Computed values

Task: estimate the DFT-HSE06 result for monoclinic Pt3IrSi4 (Pm) (remark: doubtful: it includes the strain energy of another functional's geometry).
Answer: E_f -0.9 eV per atom

Q: What does DFT-HSE06 give for tetragonal AgAu2 (I4/mmm) (remark: doubtful: it includes the strain energy of another functional's geometry)?
A: The E_f is 0.0 eV per atom.